Calculated properties

Compound & Case & Method & Remark & Thermochemical reaction threshold ΔE(0 K) [eV] \\
\hline
gas-phase dissociative electron attachment e⁻ + ZnCl(hmds) → Zn(hmds) + Cl⁻ & hmds: bis(trimethylsilyl)amido & ωB97M-V//ωB97X-D3(BJ) & not checked against measurements & 1.06 \\
gas-phase ion-pair formation e⁻ + Ni(CO)2(CNMe) → Ni(CO)(CNMe)⁻ + CO⁺ + e⁻ & CNMe: methyl isocyanide & PBE0-D3(BJ)//ωB97X-D3(BJ) & not checked against measurements; the double hybrid and the other functionals disagree & 14.94 \\
the gas-phase dissociative electron attachment e⁻ + SnO(OH) → Sn(OH)⁻ + O & - & ωB97M-V//ωB97X-D3(BJ) & not checked against measurements & 2.75 \\
NiCl₂⁺ + NH₃ + 2e⁻ channel in electron ionization of gas-phase NiCl₂(NH₃) & - & CCSD(T)//ωB97X-D3(BJ) & not checked against measurements; a ground state's spin is unsure & 12.80 \\
ion-pair dissociation of gaseous Au(PH₃) into Au⁻ and PH₃⁺ by electron impact & - & PBE0-D3(BJ)//ωB97X-D3(BJ) & not checked against measurements & 8.59 \\
gas-phase reaction e + MoCl(CO)₂ → Mo(CO)₂ + Cl⁺ + 2e & - & r2SCAN-D4//ωB97X-D3(BJ) & not checked against measurements; a ground state's spin is unsure & 17.34 \\
the gas-phase dissociative ionization e⁻ + SnS2 → SnS + S⁺ + 2 e⁻ & - & ωB97M-V//ωB97X-D3(BJ) & not checked against measurements & 12.74 \\
gas-phase dissociative ionization e⁻ + SiMeEt → SiEt⁺ + CH3 + 2 e⁻ & - & r2SCAN-D4//ωB97X-D3(BJ) & not checked against measurements & 9.78 \\